| Compound | Space group | Theory | Result |
|---|---|---|---|
| Sr$_{2}$CaGa$_{2}$Ge$_{2}$ | Immm, No. 71 | DFT (r2SCAN) | V$_{zz}$ at the Ge nucleus -5.20 ×10²¹ V/m²; asymmetry parameter η of the Ge EFG tensor 0.34; Ge quadrupolar coupling constant C$_{Q}$ (absolute value) 24.7 MHz; highest nuclear quadrupole resonance frequency of germanium 4.07 MHz |
| LiPbCrO$_{4}$ | Imma, No. 74 | r²SCAN+U | average net Bader charge per Li atom 0.91 e; average net Bader charge per Pb atom 2.05 e; average net Bader charge per Cr atom 1.87 e; average net Bader charge per O atom -1.21 e |